DFT results

a mean-field microkinetic model on optB88-vdW//rev-vdW-DF2 (worse than guessing on published processes) run on ruthenium thermal ALD on Ru(0001), metal precursor dicarbonyl(cyclopentadienyl)(ethyl)ruthenium(II), co-reactant H₂O, doses: 10 Pa for 2 s then 100 Pa for 10 s, with 5 s purges (remark: this model missed its lab check; the model has no sink for the precursor's carbon, so any that stays limits growth; no sign that the precursor is stable) finished: T_max of the ALD window (temperature scan from 50 to 400 °C) = 400 °C